- beta-gallium(II) sulfide (No. 194), two-dimensional structure, 1 layer: HSE06@PBE VBM depth below vacuum 6.82 eV; vs measured: GaS (P63/mmc): ionisation energy = 6.5 eV
- palladium copper phosphide (PdCuP) (No. 189): DFT (PBEsol) density of states within about 0.4 eV of the Fermi energy 0.390 states/eV per atom
- Ti-Nb-Ru-Al compound TiNbRu4Al2 (No. 166), Ti_{Nb}^0, 32-atom cell, from the pure elements: DFT-LDA (remark: doubtful: it includes the strain energy of another functional's geometry) E_f -0.32 eV
- Mo-Ru compound MoRu3 (No. 194), V_{Mo}^0, 24-atom cell, Mo-rich: PET-OMAD-S (machine-learned potential) E_f 3.97 eV
- CdZn3SeSTe2 (No. 8): PET-OMAD-S (machine-learned potential) average volume per atom 25.6 Å³/atom
- Pb2SnSeTe2 (10-10) (No. 164), 15.7 Å film: DFT-LDA VBM depth below vacuum 4.53 eV
- Au-Ag compound AuAg (No. 166), (11-20) slab, 8.8 Å film: DFT (PBEsol) E_vac − EF 4.63 eV
- Ta (tantalum metal) (No. 229): DFT (PBE) bulk modulus 195 GPa; vs measured: bulk modulus = 191 GPa (bcc)
- lead tin telluride (PbSn4Te5) (No. 139), Sb_{Sn} (site 2 of 2), 12.5% Sb: r2SCAN meta-GGA (remark: doubtful: the cells may differ in a second way, such as a distortion that only some of them made, so their differences needn't come from the stated change) a-axis lattice constant 4.516 Å, lattice parameter c 32.42 Å, doped-site bond distance d_avg, averaged over the 6 nearest neighbours 3.190 Å, relative change in mean atomic volume 0.447 %
- 4H-tin(IV) sulfide, two-dimensional structure, 4 layers: DFT-LDA (remark: doubtful) electron affinity χ 5.62 eV; vs measured: SnS2 (P-3m1): electron affinity = 4.16 eV (single crystal, 300 K, slight surface contamination, possible band bending, XPS and IPES)
- Co-Ni-Al compound CoNi2Al3 (No. 164): DFT-LDA density of states within about 0.2 eV of the Fermi energy 0.646 states/eV per atom
- LuIn2GaO6 (R3), Cl substituting for O (site 1 of 2), 1 in 24: r2SCAN meta-GGA (remark: doubtful: it includes the strain energy of another functional's geometry) substitution energy 3.87 eV